Calculated properties

Compound & Symmetry & System & Functional & Remark & Result \\
\hline
trigonal ZrSnSSe$_{3}$ & P3m1 & - & rev-vdW-DF2 & - & hole effective mass m$_{h}$* harmonically averaged over directions 0.908 m_e \\
trigonal B$_{2}$NP & P3m1 & - & RPBE & - & hole effective mass m$_{h}$* harmonically averaged over directions 0.326 m_e \\
monoclinic GeSn$_{2}$N$_{4}$ & Pm & under 2 GPa & r²SCAN & doubtful & hole effective mass m$_{h}$* harmonically averaged over directions 1.888 m_e \\
trigonal Li$_{2}$SrSiO$_{4}$ & P3$_{1}$21 & +3.38% shear, axes [11$\bar{2}$0] and [1$\bar{1}$00] & GGA-PBEsol & doubtful & hole effective mass m$_{h}$* harmonically averaged over directions 3.167 m_e \\
orthorhombic AlB$_{2}$N$_{3}$ & Fmm2 & - & GGA-PBE & doubtful & hole effective mass m$_{h}$* harmonically averaged over directions 1.019 m_e \\
KSrHfBiO6 & F-43m & +1.5% biaxial strain in the (111) plane & BLYP & doubtful & hole effective mass m$_{h}$* harmonically averaged over directions 1.481 m_e \\
HfSSe & - & sheet & DFT-LDA & - & hole effective mass m$_{h}$* harmonically averaged over directions 0.180 m_e \\
orthorhombic ordered Hf$_{0.25}$Zr$_{0.75}$O$_{2}$ & Amm2 & (010) plane strained biaxially by -1% & rSCAN & doubtful & hole effective mass m$_{h}$* harmonically averaged over directions 1.554 m_e \\
monoclinic Ge$_{5}$SSe$_{2}$Te$_{2}$ & Cm & - & GGA-PBEsol & - & hole effective mass m$_{h}$* harmonically averaged over directions 0.087 m_e \\
beta-In$_{2}$S$_{3}$ & - & - & DFT-LDA & - & hole effective mass m$_{h}$* harmonically averaged over directions 1.214 m_e \\
rhombohedral TiSiC$_{2}$ & R3m & (0001) plane strained biaxially by +2% & optB88-vdW & - & hole effective mass m$_{h}$* harmonically averaged over directions 1.387 m_e; ΔE vs. the undeformed cell 10.92 meV atom⁻¹; mean in-plane stress σ$_{∥}$ (positive = tensile) 7.012 GPa \\
SnHfO2S & P4/mmm & at 2 GPa & GLLB-SC & - & hole effective mass m$_{h}$* harmonically averaged over directions 0.152 m_e \\